Computed values

compound	space group	system	functional	remark	²⁹Si isotropic hyperfine coupling constant [MHz]	A$_{dip}$(²⁹Si) (A∥ = A$_{iso}$ + 2A_dip) [MHz]
4H-CSi	-	N-B pair (N$_\text{C}$–B$_\text{C}$), 4H polytype, charge +1, spin 1/2, on the hexagonal site of C and the quasi-cubic site of C, about C1 symmetry, nucleus: Si with 3 C at 1.87 to 1.90 Å and 1 B at 2.00 Å, 2.0 Å from the atom with the most spin	r2SCAN on HSE06 geometries	the isotropic part lacks core polarization	-24.9	-18.0
β-N$_4$Si$_3$	-	O-vacancy pair (O$_\text{i}$–v$_\text{Si}$), charge -3, spin 1/2, about Cs symmetry, nucleus: Si with 4 N at 1.73 to 1.75 Å, 2.86 Å from the atom with the most spin	HSE06	the isotropic part lacks core polarization	0.88	-0.67
Si-I	-	C-As pair (C$_\text{i}$–As$_\text{Si}$), charge 0, spin 1/2, about Cs symmetry, nucleus: Si with 4 Si at 2.35 to 2.36 Å, 3.32 Å from the atom with the most spin, mean of 2 alike	DD-PBE0 on HSE06 geometries	sensitive to the k-mesh; the isotropic part lacks core polarization	-30.1	-4.40
quartz (O$_2$Si)	No. 154	Mg-C pair (Mg$_\text{Si}$–C$_\text{O}$), charge 0, spin 1, about C1 symmetry, nucleus: Si with 3 O at 1.62 Å and 1 C at 1.84 Å, 1.84 Å from the atom with the most spin	DD-PBE0 on HSE06 geometries	the ground state is unsure; the isotropic part lacks core polarization	-13.4	-3.48
zinc-blende Si$_{0.5}$Ge$_{0.5}$	-	H-C pair (H$_\text{i}$–C$_\text{Si}$), an ordered alloy, charge 0, spin 1/2, about C3v symmetry, nucleus: Si with 4 Ge at 2.35 to 2.40 Å, 2.35 Å from the atom with the most spin, mean of 3 alike	PBEsol on HSE06 geometries	the isotropic part lacks core polarization	8.49	0.77